* TaSe₂I₂ [P1̄]: HSE06+D3 calculated band-gap energy 1.56 eV
* ordered Na₀.₅Li₀.₅BaH₃ [Fm3̄m], start: r²SCAN: GW (G0W0@r2SCAN) calculated band-gap energy 4.17 eV
* Rb₃Cu₃As₂ [P6₃mc]: HSE06 calculated band-gap energy 1.43 eV
* YTaC2 [P4/nmm]: r2SCAN calculated band-gap energy 0.00 eV
* KSiBO4 [P31c]: HSE06 calculated band-gap energy 7.31 eV
* ThN₂H₂ [P2₁/c]: HSE06 calculated band-gap energy 3.86 eV
* InIO₅ [C2/m]: HSE06+D3 calculated band-gap energy 3.53 eV
* Hf₂Ge₃Sb [P2₁/m]: r2SCAN calculated band-gap energy 0.00 eV